Simulation summary

Formula	Symmetry	System	Method	Remark	Result
tetragonal Al3Rh2Mn	P4/mmm	+2% (110) biaxial strain	DFT-r2SCAN	-	lattice constant a 2.935 Å; c-axis length 9.560 Å; crystal density 6.891 g/cm^3; average nearest-neighbour interatomic distance 2.575 Å; minimum distance from Mn to its nearest neighbors 2.649 Å; maximum first-shell Mn–neighbour separation r_max 2.701 Å
cubic IrNbTaTi	F-43m	-1.5% (001) biaxial strain	DFT (LDA)	-	mean density of states in a window of roughly ±0.2 eV centred on E_F 0.726 states/eV per atom; avg. Fermi velocity v_F 3.706 10⁵ m/s
rhombohedral ZnSb2S	R3m	-	rVV10	doubtful: the gap is so narrow that the bands may be inverted	m_h* (harmonic average over directions) 0.091 mₑ
rhombohedral GaW2C	R3m	+1.2% (0001) biaxial strain	PET-OMAD-S (machine-learned potential)	without LO-TO splitting	ω_max(Γ) 688 cm⁻¹
tetragonal AuTa2	I4/mcm	fixed Zr2Au cell	rev-vdW-DF2	-	mean density of states in a window of roughly ±0.2 eV centred on E_F 1.107 states/eV per atom
tetragonal Zn4As2IBr	I-4	-	DFT-PBEsol	doubtful	orientationally averaged electronic relative permittivity ε_r,∞ 7.882; directionally averaged long-wavelength refractive index 2.807
orthorhombic ZnNa2SiS2Se2	Fmm2	+1.2% (010) biaxial strain	SCAN+rVV10	-	elastic strain energy 2.029 meV/atom; direction-averaged in-plane stress σ_ip (positive for tension) 1.147 GPa
orthorhombic Cd2MgS2Se	Imm2	under 3 GPa	DFT-HSE06	-	calculated energy gap 2.54 eV